Calculated properties

compound; symmetry; case; theory; remark; E_surf [J/m²]
Th2NSbO(100) surface; I-4m2; d_slab = 6.0 Å; SCAN+rVV10; doubtful: it includes the strain energy of another functional's geometry; 1.6
Sr2Pb(001) surface; Pnma; d_slab = 15.1 Å; SevenNet-0 (machine-learned potential); -; 0.4
CeRuSi3(100) surface; I4mm; d_slab = 8.3 Å; r²SCAN+SOC; doubtful: it includes the strain energy of another functional's geometry; 1.5
SrMgZn2(11-20) surface; R-3m; d_slab = 9.2 Å; r2SCAN meta-GGA; doubtful: it includes the strain energy of another functional's geometry; 0.7
Y2Ni2Ga; Immm; (010) surface, 13.2 Å film; r2SCAN meta-GGA; -; 1.4
Ba2MgB2S6(100) surface; C2/m; d_slab = 9.9 Å; rSCAN; doubtful: it includes the strain energy of another functional's geometry; 0.5
YRh2As2(100) surface; P4/nmm; d_slab = 4.2 Å; PET-MAD-S 1.6 (machine-learned potential); -; 0.9
Mn4AuC2As(11-20) surface; P-6m2; d_slab = 5.9 Å; HSE06 hybrid DFT; doubtful: it includes the strain energy of another functional's geometry; 1.1
μ-Ta7Ni6(10-11) surface; -; d_slab = 4.2 Å; MACE-MPA-0 (machine-learned potential); -; 2.7
Mg4Pd2Ag3; P-3m1; (10-10) surface, 3.9 Å film; DFT (PBEsol); -; 1.2
Fe5Ir; P4/mmm; (110) surface, 7.9 Å film; optB88-vdW; doubtful: it includes the strain energy of another functional's geometry; 2.8
La5Ag4(010) surface; C2/m; d_slab = 4.0 Å; r²SCAN+D3(BJ)+SOC; doubtful: it includes the strain energy of another functional's geometry; 1.0
TaMo(110) surface; I4/mmm; d_slab = 11.2 Å; CHGNet 0.3.0 (machine-learned potential); -; 2.3
LaSc2Ga4(001) surface; Immm; d_slab = 8.8 Å; r2SCAN meta-GGA; -; 1.0
MnNiSn(11-20) surface; P63/mmc; d_slab = 8.6 Å; rMS-RPBEl; doubtful: it includes the strain energy of another functional's geometry; 1.1
V4MoIr5(110) surface; P4/mmm; d_slab = 7.7 Å; r2SCAN meta-GGA; -; 3.3
VNiGa(11-20) surface; P63/mmc; d_slab = 8.2 Å; rMS-RPBEl; doubtful: it includes the strain energy of another functional's geometry; 1.9
15R-ZnS(11-20) surface; -; d_slab = 7.6 Å; r2SCAN meta-GGA; -; 0.5
Co2WSi2(100) surface; I4/mmm; d_slab = 3.5 Å; PBEsol+SOC; doubtful: it includes the strain energy of another functional's geometry; 2.5
LaScP2(11-20) surface; R-3m; d_slab = 11.9 Å; r2SCAN meta-GGA; doubtful: it includes the strain energy of another functional's geometry; 1.3
Fe2Co5Ge(100) surface; Pbam; d_slab = 7.3 Å; DFT (PBEsol); -; 2.7
ordered PbS0.75Se0.25(010) surface; P21/m; d_slab = 10.5 Å; MACE-MPA-0 (machine-learned potential); -; 0.3
Ta4FeCo; I422; (100) surface, 6.0 Å film; DFT (PBEsol); -; 3.2
SrCaSn(110) surface; F-43m; d_slab = 13.6 Å; DFT (PBEsol); -; 0.6